Simulation summary

rev-vdW-DF2 predicts that CO adsorbed on bare Re(0001) (coverage 0.95 per nm², intact) has a closest bonding distance of adsorbate C to surface Re of 2.16 Å.